Simulation summary

Crystal, Space group, Case, Theory, Remark, Result
germanium, -, Al–C defect pair (Al_Ge–C_Ge), HSE06, -, magnetic moment (q = -1) 0 μ_B
gallium(III) phosphide, -, In-for-Ga substitution (In_Ga), HSE06, -, magnetic moment (q = 0) 0 μ_B
zincblende Si0.5Ge0.5, -, "P–vacancy defect pair (P_Si–V_Ge), ordered alloy structure", HSE06, P_Si–v_Ge(-2) can rearrange into a lower defect, magnetic moment (q = -2) 1 μ_B
CuAu-I ordered In0.5Ga0.5As, -, "C–Te defect pair (C_As–Te_As), ordered alloy structure", HSE06, -, magnetic moment (q = 0) 0 μ_B
HfSiO4, I41/amd, F on O's site next to La on Hf's site, HSE06, -, magnetic moment (q = +1) 1 μ_B; magnetic moment (q = 0) 0 μ_B
4H-silicon carbide, -, B–P defect pair (B_C–P_Si), HSE06, -, magnetic moment (q = +1) 1 μ_B; magnetic moment (q = 0) 0 μ_B
2H-molybdenum disulphide, -, N–vacancy defect pair (N_S–V_Mo), HSE06, N_S–v_Mo can rearrange into a lower defect; another spin is within 0.1 eV, magnetic moment (q = 0) 1 μ_B
hexagonal La2O3, P-3m1, Hf on La's site next to a vacancy of La, HSE06, -, magnetic moment (q = +1) 1 μ_B; magnetic moment (q = 0) 0 μ_B; magnetic moment (q = -2) 0 μ_B; magnetic moment (q = -3) 1 μ_B